According to rVV10, W3MoTe8 (space group P-6m2) has an atomic volume of 26.6 Å³ per atom. At the PBEsol level, trigonal BaCu2Te2 (space group P-3m1) (at the lattice parameters of SrCu2Te2) (remark: without LO-TO splitting) shows a maximum zone-center phonon frequency (no LO-TO splitting) of 176 1/cm. According to SOGGA11, monoclinic In2PSb (space group C2/m) has a ΔEf of -0.14 eV per atom. According to HSE06, tetragonal Mg4LaAg (space group P4/mmm) has a wavenumber of the lowest-lying optical phonon at the Brillouin zone centre (negative if imaginary) of 65.14 1/cm. According to GW (G0W0 from HSE06), tetragonal AgGa2PSe2 (space group I-4m2) has a calculated band-gap energy of 1.61 eV. At the HSE06 level, rhombohedral CaGa4P4S (space group R3m) (remark: doubtful: it includes the strain energy of another functional's geometry) shows a ΔEf of -0.72 eV per atom. At the r2SCAN level, monoclinic CuAl2Se3I (space group Cm) (external pressure of 4 GPa) shows a wavenumber of the lowest-lying optical phonon at the Brillouin zone centre (negative if imaginary) of 40.52 1/cm, a relative permittivity εr (electronic contribution, averaged over directions) of 6.037 and an orientationally averaged refractive index in the long-wavelength limit of 2.457. According to PBEsol, trigonal NbW3Mo2C3 (space group P3m1) has a wavenumber of the lowest-lying optical phonon at the Brillouin zone centre (negative if imaginary) of 63.44 1/cm, a basal-plane ρe-ph at 300 K of 15.99 uOhm cm, a phonon-limited resistivity along the c axis at 300 K of 12.21 uOhm cm, an electron-phonon coupling parameter of 0.409 and an electronic mean free path ℓ at 300 K of 7.262 nm.